{"formula": "Pt5Cu", "sg": "P4/mmm", "xc": "DFT (LDA)", "density of states within about 0.2 eV of the Fermi energy [states/eV per atom]": 1.578}